Calculated properties

We ran r²SCAN with HSE06 band edges on a NiGa/ZnS(110) Schottky junction (remark: this method failed a lab check: a barrier's change between two contacts on one III–V crystal; this method failed a lab check: a barrier's change between two nitrides or other such compounds on Si or Ge) and found that its electron barrier is 1.40 eV and its hole barrier is 1.96 eV. We ran r²SCAN+rVV10 on Fm-3m Co2FeSi(111) on a Ccce AuSn4(001) substrate and found that its shortest distance across is 2.56 Å. When the Pna2_1 BeSiN2(010)/R-3m RbLaSe2(0001) heterointerface is calculated with r²SCAN+rVV10 with HSE06 band edges, the valence offset (film less substrate) is -4.51 eV and the conduction offset (film less substrate) is -0.88 eV. When the Fm-3m NiO(100)/I-42d MgGeP2(001) heterointerface is calculated with r²SCAN+rVV10 with HSE06 band edges, the valence offset (film less substrate) is -1.05 eV and the conduction offset (film less substrate) is 1.50 eV.